Computed values

Formula	System	Theory	Remark	Result
Ge	Ti substitutional, net spin 0 μB at charge 0 and 1 μB at charge -1	r2SCAN	such values missed their lab check	relaxation energy in charge state 0, from the equilibrium geometry of charge state -1 0.03 eV; Huang–Rhys factor for lattice relaxation after the charge-state change -1 → 0, evaluated in charge state 0 1.7; effective phonon frequency ħΩ for charge state 0 in the 0/-1 configuration coordinate diagram 16 meV; relaxation energy in charge state -1, from the equilibrium geometry of charge state 0 0.03 eV; Huang–Rhys factor for lattice relaxation after the charge-state change 0 → -1, evaluated in charge state -1 1.7; effective phonon frequency ħΩ for charge state -1 in the 0/-1 configuration coordinate diagram 16 meV
aqueous Si(OSiH3)2(OH)-OH + HF + H3O⁺ reaction (Si–O cleavage, SiO2 cluster model)	3 further explicit waters, etchant at 1 mol/L, its parts already together, associative path	DLPNO-CCSD(T)/CBS//B3LYP-D4 plus ωB97M-V/SMD solvation	this method missed its lab check; in ωB97M-V/SMD it lies below a neighboring minimum, so is no barrier from that side	G_rel of the 2nd TS (H transfer, 25 °C, reference: reactants at infinite separation) 48.4 kJ mol⁻¹; free energy of the H-transfer transition state TS3 relative to the isolated reactants at 25 °C 39.5 kJ mol⁻¹; free energy of the H-transfer transition state TS4 relative to the isolated reactants at 25 °C 38.1 kJ mol⁻¹
a shorted capacitor of polar (Pca21) ZrO2 (111) between Si-ended NiSi2(111) electrodes	6 cation planes thick, fluorite-type NiSi2 strained to fit the film, abrupt single-domain model, polarization counted from cubic fluorite	PBEsol on r2SCAN+rVV10 geometries	not checked against measurements; the electrode is strained by up to 5.6%	electric field across the film thickness (negative when opposing the polarisation) 2.4 MV/cm
S adatom on freestanding monolayer 1T-ZrS2	-	r2SCAN+rVV10	the carrier is lower when delocalised; one charge is never the lowest in HSE06 (negative U); such values missed their lab check	(0/1-) level relative to the valence band maximum 2.09 eV; (0/1-) level's depth below the conduction band minimum -0.56 eV; position of the 0/-1 defect transition level relative to E_vac -4.71 eV; (1-/2-) level relative to the valence band maximum 1.14 eV; (1-/2-) level's depth below the conduction band minimum 0.40 eV; position of the -1/-2 defect transition level relative to E_vac -5.66 eV
amorphous 1:4:1 indium-gallium-zinc oxide	Zn atom (bonded to 5 O; 3.93 Å from the defect) at an O vacancy (charge 0; the missing O was bonded to 3 Ga; nearest metals Ga at 1.6 Å, Ga at 1.7 Å, Ga at 2.4 Å, Ga at 2.8 Å and Ga at 3.2 Å)	HSE06 on r2SCAN geometries	such values missed their lab check; a learned potential made the glass	QCC C_Q for Zn-67 -7.2 MHz
amorphous Ga2O3	O atom (bonded to 3 Ga; 3.01 Å from the defect) at interstitial H (charge -1; as H on metal; nearest metals Ga at 1.6 Å, Ga at 2.4 Å, Ga at 2.6 Å, Ga at 2.9 Å and Ga at 2.9 Å)	r2SCAN	such values missed their lab check; a learned potential made the glass; the structure isn't a minimum in HSE06; usually not the lowest form at this charge	¹⁷O QCC (C_Q) 5.77 MHz; asymmetry parameter η of the electric field gradient tensor 0.80
the gas-phase dissociative electron attachment e⁻ + SiCl3(OH) → SiCl2(OH)⁻ + Cl	-	CCSD(T)//ωB97X-D3(BJ)	not checked against measurements	thermodynamic energy threshold E_thr at 0 K 2.24 eV
bare Rh(111)	surface Rh atom (bonded to H and 9 Rh, and to Si of the adsorbate; 0.1 Å above the adsorbate-free surface's top heavy atom; one of 3 alike) beside reacted SiH3Cl (split into ClSi (on Rh) and 3 × H (on Rh)), coverage 1.01 per nm²	r2SCAN on r2SCAN+rVV10 geometries	other products may be lower	Bader atomic charge q(Rh) in the electronic ground state -0.32 e; QTAIM charge of Rh in the presence of the core hole, including the hole's charge -0.36 e